Calculated properties

We ran r2SCAN+rVV10 on tetrakis(dimethylamido)hafnium adsorbed on a full inhibitor layer of aniline (bound by aniline → C6H6N* + H*; 2.7 per nm²), less one molecule per cell, on bare NiSi(010), in the setting Pnma, whose b is the shortest axis (1.13 nm² cell) (remark: the slab has a lower form) and found that its nearest-neighbor distance from the molecule's H to surface Ni is 2.55 angstrom, its Hf height of the precursor above the pristine layer's top heavy atom is 0.7 angstrom and its net Bader charge on the adsorbed molecule is -0.05 e.